Simulation summary

| Crystal | Case | Method | Remark | Result |
|---|---|---|---|---|
| interstitial F at the coincidence interface of Si-terminated CoSi2(111) with β-Si3N4(0001) | one solute atom per 0.49 nm², matched at 4:1 surface cells, rotated by 0°, Si3N4 strained by -1.2% and -1.2% | r2SCAN meta-GGA | this method missed its lab check; an idealized interface, with no sites tried inside the Si3N4; may not be fully relaxed; the fracture surfaces are metastable; includes a transfer of charge that parted faces wouldn't have | Rice-Wang change in work of separation per solute atom, solute on the Si3N4 fracture surface (negative if embrittling) -2.00 eV; ΔW_sep/A, solute on the Si3N4 fracture surface -0.65 J m-2 |
| NiAl (CsCl prototype), Σ5 (310)[001] symmetric tilt GB, W on Ni site | one solute atom per 0.78 nm² | DFT (PBEsol) | not checked against measurements | Rice-Wang change in work of separation per solute atom, solute left in its as-cleaved position (negative if embrittling) 1.40 eV |
| S substituting for Si at the (114)[1-10] symmetric tilt grain boundary in C11b MoSi2 | one solute atom per 0.81 nm² | r2SCAN meta-GGA | not checked against measurements; the host has moments that may be an artifact; the fracture surfaces are metastable | Rice-Wang change in work of separation per solute atom, solute left in its as-cleaved position (negative if embrittling) -1.49 eV; Δ(2γ_int), solute left at its as-cleaved site -0.29 J m-2; surface segregation energy from a substitutional site in bulk MoSi2, solute left at its as-cleaved site (negative if bound) -2.83 eV |
| Ta solute at the (10-12)[1-210] symmetrical tilt grain boundary in hcp Ru | one solute atom per 0.69 nm² | RPBE | only its sign in r2SCAN was checked against measurements | Rice-Wang embrittlement energy per solute atom, signed negative for embrittlers and positive for cohesion enhancers, solute at its lowest-energy site on either fracture surface 0.10 eV |
| O segregated to the Rh(111)/Ru(0001) coherent interface | one solute atom per 0.75 nm², matched at 1:1 surface cells, rotated by 0°, Ru strained by -0.6% and -0.6% | r2SCAN meta-GGA | this method missed its lab check; an idealized interface, with no sites tried inside the Ru; the host has moments that may be an artifact; the conductor would break within itself first | Δ(2γ_int) per solute atom in the Rice-Wang model, solute on the Rh fracture surface (negative = embrittling) -3.01 eV; Δ(2γ_int), solute on the Rh fracture surface -0.64 J m-2 |
| Te at the fcc Ag Σ5 (210)[001] symmetric tilt GB | one solute atom per 0.75 nm² | r2SCAN meta-GGA | only its sign was checked against measurements | Rice-Wang change in work of separation per solute atom, solute left in its as-cleaved position (negative if embrittling) -0.71 eV; Δ(2γ_int), solute left at its as-cleaved site -0.15 J m-2 |
| N on an interstitial site at the (011) twin boundary in C54-structured TiSi2 | one solute atom per 1.13 nm², with a the shortest axis and c the longest | r2SCAN meta-GGA | not checked against measurements; the fracture surfaces are metastable | Rice-Wang change in work of separation per solute atom, solute left in its as-cleaved position (negative if embrittling) -1.40 eV; Δ(2γ_int), solute left at its as-cleaved site -0.20 J m-2; free-surface segregation energy of an interstitial solute in bulk TiSi2, solute at its post-cleavage position without relocation (negative if favourable) -1.70 eV |
| O segregated at the Σ9 (114)[1-10] symmetric tilt grain boundary in bcc Mo | one solute atom per 0.84 nm² | RPBE | only its sign in r2SCAN was checked against measurements | Rice-Wang change in work of separation per solute atom, solute left in its as-cleaved position (negative if embrittling) -1.50 eV |
| sulfur substituting for copper at the Σ5 (310)[001] symmetric tilt grain boundary in θ-CuAl2 | one solute atom per 0.91 nm² | r2SCAN meta-GGA | not checked against measurements | Rice-Wang embrittlement energy per solute atom, signed negative for embrittlers and positive for cohesion enhancers, solute at its lowest-energy site on either fracture surface -1.83 eV; W_sep(segregated) − W_sep(clean), solute at the lowest-energy site on either fracture surface -0.32 J m-2; E(solute at its most stable site on either fracture surface) − E(solute substituted in bulk CuAl2) -2.51 eV |
| W segregant at the Σ11 (113)[1-10] STGB in fcc Ir | one solute atom per 0.86 nm² | DFT (PBEsol) | only its sign in r2SCAN was checked against measurements | Rice-Wang embrittlement energy per solute atom, signed negative for embrittlers and positive for cohesion enhancers, solute at its lowest-energy site on either fracture surface 0.04 eV |
| Cl substituting for Ru at the Σ9 (221)[1-10] symmetric tilt grain boundary in CsCl-type RuAl | one solute atom per 0.80 nm² | RPBE | not checked against measurements | Rice-Wang embrittlement energy per solute atom, signed negative for embrittlers and positive for cohesion enhancers, solute at its lowest-energy site on either fracture surface -4.32 eV |
| Ta at the Mo/SiO2 coincidence phase boundary, (110) plane of Mo against the O-terminated (0001) plane of α-quartz SiO2 | one solute atom per 1.19 nm², matched at 17:6 surface cells, rotated by 4.7°, SiO2 strained by -0.9% and -4.3% | RPBE | the same calculation in r2SCAN missed its lab check; an idealized interface, with no sites tried inside the SiO2; the partner has distorted; the conductor would break within itself first; the fracture surfaces are metastable; the bare oxygen-rich face may have a lower form | Δ(2γ_int) per solute atom in the Rice-Wang model, solute on the Mo fracture surface (negative = embrittling) 0.41 eV |
| H at the Ru(0001)/Ti(0001) coincidence interface | one solute atom per 1.01 nm², matched at 16:13 surface cells, rotated by 13.9°, Ti strained by 2.2% and 2.2% | DFT (PBEsol) | the same calculation in r2SCAN missed its lab check; an idealized interface, with no sites tried inside the Ti; the conductor would break within itself first | Δ(2γ_int) per solute atom in the Rice-Wang model, solute on the Ti fracture surface (negative = embrittling) -0.37 eV |
| interstitial F at the Σ11 (113)[1-10] symmetric tilt grain boundary in L12 Al3Sc | one solute atom per 1.11 nm² | RPBE | not checked against measurements | Rice-Wang embrittlement energy per solute atom, signed negative for embrittlers and positive for cohesion enhancers, solute at its lowest-energy site on either fracture surface -1.68 eV |
| As substituting for Si at the coincidence interface of Si-terminated CoSi2(111) with two sheets of graphene | one solute atom per 1.10 nm², matched at 3:7 surface cells, rotated by 10.9°, graphene strained by 0.1% and 0.1% | rev-vdW-DF2 | the same calculation in r2SCAN missed its lab check; an idealized interface, with no sites tried inside the graphene | Rice-Wang change in work of separation per solute atom, solute on the CoSi2 fracture surface (negative if embrittling) -0.03 eV |
| N at the coincidence interface between Rh(111) and N-terminated TiN(111) | one solute atom per 1.00 nm², matched at 16:13 surface cells, rotated by 13.9°, TiN strained by -0.4% and -0.4% | DFT (PBEsol) | the same calculation in r2SCAN missed its lab check; an idealized interface, with no sites tried inside the TiN | Δ(2γ_int) per solute atom in the Rice-Wang model, solute on the Rh fracture surface (negative = embrittling) -1.99 eV |
| Mo_Co at the Σ11 (113)[1-10] symmetric tilt grain boundary in CaF2-type CoSi2 | one solute atom per 0.94 nm² | r2SCAN meta-GGA | not checked against measurements; the fracture surfaces are metastable; the host has moments that may be an artifact | Rice-Wang embrittlement energy per solute atom, signed negative for embrittlers and positive for cohesion enhancers, solute at its lowest-energy site on either fracture surface -0.37 eV; W_sep(segregated) − W_sep(clean), solute at the lowest-energy site on either fracture surface -0.06 J m-2; E(solute at its most stable site on either fracture surface) − E(solute substituted in bulk CoSi2) -2.12 eV |
| copper at the coincidence-lattice interface of molybdenum (110) with the nitrogen-terminated (111) face of TiN | one solute atom per 0.98 nm², matched at 14:13 surface cells, rotated by 0.8°, TiN strained by 0.2% and -2.7% | r2SCAN meta-GGA | this method missed its lab check; an idealized interface, with no sites tried inside the TiN; the fracture surfaces are metastable | Δ(2γ_int) per solute atom in the Rice-Wang model, solute on the Mo fracture surface (negative = embrittling) -1.13 eV; Δ(2γ_int), solute on the Mo fracture surface -0.18 J m-2 |
| IrAl (CsCl prototype), Σ5 (310)[001] symmetric tilt GB, Si on Al site | one solute atom per 0.85 nm² | r2SCAN meta-GGA | not checked against measurements | Rice-Wang embrittlement energy per solute atom, signed negative for embrittlers and positive for cohesion enhancers, solute at its lowest-energy site on either fracture surface -0.70 eV; W_sep(segregated) − W_sep(clean), solute at the lowest-energy site on either fracture surface -0.13 J m-2; E(solute at its most stable site on either fracture surface) − E(solute substituted in bulk IrAl) -1.50 eV |
| Mg at the coincidence heterointerface of Cu(111) on Si-terminated 3C-SiC(111) | one solute atom per 0.72 nm², matched at 13:9 surface cells, rotated by 13.9°, SiC strained by -1.4% and -1.4% | r2SCAN meta-GGA | this method missed its lab check; an idealized interface, with no sites tried inside the SiC; the conductor would break within itself first | Δ(2γ_int) per solute atom in the Rice-Wang model, solute on the Cu fracture surface (negative = embrittling) -0.33 eV; Δ(2γ_int), solute on the Cu fracture surface -0.07 J m-2 |
| S at the fcc Cu Σ13 (320)[001] symmetric tilt boundary | one solute atom per 0.69 nm² | DFT (PBEsol) | only its sign in r2SCAN was checked against measurements | Rice-Wang change in work of separation per solute atom, solute left in its as-cleaved position (negative if embrittling) -1.40 eV |
| oxygen at the coincidence interface joining Ir(111) to a graphene bilayer | one solute atom per 0.83 nm², matched at 13:16 surface cells, rotated by 13.9°, graphene strained by -0.5% and -0.5% | RPBE+D4 | the same calculation in r2SCAN missed its lab check; an idealized interface, with no sites tried inside the graphene | Δ(2γ_int) per solute atom in the Rice-Wang model, solute on the Ir fracture surface (negative = embrittling) -0.33 eV |
| interstitial C at the coincidence interface of B20 CoSi(001) with N-terminated TiN(111) | one solute atom per 1.15 nm², matched at 6:15 surface cells, rotated by 0°, TiN strained by 1.5% and -2.4% | RPBE | the same calculation in r2SCAN missed its lab check; an idealized interface, with no sites tried inside the TiN; the host has moments that may be an artifact; the interface was relaxed in a higher electronic state | Rice-Wang change in work of separation per solute atom, solute on the CoSi fracture surface (negative if embrittling) 0.91 eV |
| Al at the coincidence interface of Rh(111) with bcc Ta(110) | one solute atom per 0.75 nm², matched at 6:5 surface cells, rotated by 19.5°, Ta strained by -0.4% and -2.4% | DFT (PBEsol) | the same calculation in r2SCAN missed its lab check; an idealized interface, with no sites tried inside the Ta; the conductor would break within itself first | Δ(2γ_int) per solute atom in the Rice-Wang model, solute on the Rh fracture surface (negative = embrittling) -0.13 eV |